Computed values

clean Ru(0001), surface Ru atom (bonded to 9 Ru, and to O of the adsorbate; level with the adsorbate-free surface's top heavy atom; one of 3 alike) beside intact adsorbed O2, at a coverage of 0.99/nm² by r2SCAN+rVV10 (remark: at best metastable, as a reacted form is lower) → shortest bond length Ru-Ru 2.59 Å, longest bond length Ru-Ru 2.76 Å, bond length Ru-O (to the adsorbate) 2.09 Å